- HfCp(NH)Cl2 adsorbed on Hf/N-terminated HfN(100): rev-vdW-DF2 shortest adsorbate-to-substrate Hf–N bond distance 2.25 Å, shortest Hf-Hf bond length at the adsorbate/surface interface 3.13 Å, shortest adsorbate-to-substrate C–Hf bond distance 2.87 Å, shortest adsorbate-to-substrate Cl–Hf bond distance 2.54 Å, shortest adsorbate-to-substrate N–Hf bond distance 2.05 Å, r_max(Hf–C), adsorbate-internal bonds 2.57 Å